[r2SCAN molecular dynamics] reconstructed a-SiO2 surface with free OH groups, further modified with 2.8 HCl per nm², recoil ejection of H2O from the surface, E_recoil = 1.018 eV applied to H2O as a whole along the outward surface normal, no covalent bond to the surface, O 0.83 Å below the topmost atom, 1.45 nm² surface cell, 0 K, one trajectory (remark: may be off, as the trajectory didn't conserve energy well; a learned potential made the glass): ΔPE at 133.3 fs = 0.66 eV, ΔPE at 158.8 fs = 0.73 eV
[RPBE on r2SCAN geometries] V2N (P-31m), Os on V's site, rich limits set by the pure elements or spontaneous vacancies, ignoring other compounds (remark: not checked against measurements): solution energy of Os under V-rich conditions, relative to bulk Os = 2.38 eV, solution energy of Os under N-rich conditions, relative to bulk Os = 1.11 eV
[PBEsol ΔSCF on r2SCAN+rVV10 geometries] bare NiSi(010), in the setting Pnma, whose b is the shortest axis, C atom (bonded to H and 2 C) of intact adsorbed CpH, coverage 0.89 per nm² (remark: its lab check passed, but had no case like this; the thin slab distorts; the surface is metastable, as it has a lower form): C 1s core-level binding energy (CLBE, Fermi-level reference, aligned to one measured peak) = 284.11 eV
[r2SCAN+rVV10] β-Si3N4(0001) with 6.0 NH2 and 6.0 NH per nm², band of the antisymmetric N-H stretch of NH2 bonded to Mo (mixed with the antisymmetric N-H stretch of weakly hydrogen-bonded NH2 bonded to Si; one mode per cell) at the reacting site after the step N-MoF5* + NH3 → N-MoF4(NH2)* + HF (earlier: MoF6 binds at N-H and loses F as HF; one surface proton had also moved), 1.5 nm² cell (remark: the product may have lower forms): mean length of the bonds involved in the stretch = 1.011 Å, bond-projected interatomic force constant in Cartesian coordinates = 42.4 eV/Å²